Simulation summary

At the r2SCAN+rVV10 with HSE06 band edges level, H vacancy in C8H12Br2O4 (P21/c) (site 4e at 0.31 0.06 0.48) shows a transition level above valence band (+1/0) of 1.32 eV, a transition level below conduction band (+1/0) of 4.36 eV, a transition level above valence band (0/-1) of 3.04 eV and a transition level below conduction band (0/-1) of 2.65 eV.

At the r2SCAN with HSE06 band edges level, the point defect V_Be in tetragonal SnBe₂GeP₄ (I4̄, No. 82) (2c (0, 0.5, 0.25)) (remark: further charges may be stable) shows a transition level above valence band (+2/+1) of 0.34 eV, a transition level below conduction band (+2/+1) of 1.29 eV, a transition level above valence band (+1/-1) of 0.71 eV, a transition level below conduction band (+1/-1) of 0.92 eV, a transition level above valence band (-1/-2) of 0.78 eV and a transition level below conduction band (-1/-2) of 0.85 eV.

According to CCSD(T) embedded in RPA+, Mg migration by the interstitial mechanism in BN (zinc-blende, charge +2) (remark: this method missed its lab check) has a migration barrier (in all three dimensions) of 1.46 eV.

According to r2SCAN+rVV10 with HSE06 band edges, N on Se's site in SrCaTeSe (R3m) (in the growth that favours it most) (remark: further charges may be stable) has a formation energy with Fermi level in mid gap of 1.74 eV.